First-principles data

A surface Al atom (bonded to 3 N, and to O of the adsorbate; level with the adsorbate-free surface's top heavy atom; Al-N 1.87 to 1.90 Å, Al-adsorbate O 1.88 Å; one of 3 alike) beside intact adsorbed Mo(CO)6 on pristine AlN(10$\bar{1}$0) (adsorption density 1.08 nm⁻²) was studied in PBEsol ΔSCF on r2SCAN+rVV10 geometries (remark: its lab check passed, but had no case like this; a bond of the surface opens), where its Al 2p3/2 binding energy shift relative to the substrate peak equals 1.26 eV. Within PBEsol ΔSCF on r2SCAN+rVV10 geometries, a surface Al atom (bonded to F and 2 O, and to C of the adsorbate; 1.0 Å below the adsorbate-free surface's top heavy atom) beside intact adsorbed MgCp2 on amorphous Al$_2$O$_3$ with 7.2 F atoms/nm² (adsorption density 0.90 nm⁻²) (remark: its lab check passed, but had no case like this; one small patch, and a learned potential made the glass; the surface is metastable, as it has a lower form; partly dissociated, with a bond stretched by over 18%; a bond of the surface opens) is found to have an Al 2p3/2 binding energy shift relative to the substrate peak of -0.14 eV.